When anatase-type SnO2 (I41/amd) is calculated with rigid-ion Morse (force field), the energy relative to the Pbcn structure is 77.00 meV/atom. When monoclinic CsAlS2 (C2/c, no. 15) (-2.25% uniaxial strain along [010], other dimensions held) is calculated with r²SCAN, the mean electron effective mass is 0.34 electron masses.